Simulation summary

otherwise H-passivated (110) surface of Si, band of the Si-H stretch of SiH bonded to Ge and two Si (one mode per cell) beside the reacting site before the step AsH3(g) → AsH2* + H* (at two bonded surface atoms (bare Ge and bare Ge)), 1.3 nm² cell | r2SCAN+rVV10 (remark: not checked against measurements) | IR intensity per cell with the field normal to the surface: 5.1 km/mol
amorphous SiO2 with 4.1 OH per nm², band of the antisymmetric C-H stretch of CH2 bonded to C and Si (mixed with the C-H stretch of CH2 bonded to two C; one mode per cell) at the reacting site before the step O-H* + O-Si(nPr)Cl2* → (O)2Si(nPr)Cl* + HCl (earlier: Si(nPr)Cl3 binds at O-H and loses Cl as HCl), 1.5 nm² cell | GGA-PBEsol (remark: not checked against measurements; one small patch, and a learned potential made the glass) | IR intensity per cell with the field normal to the surface: 0.8 km/mol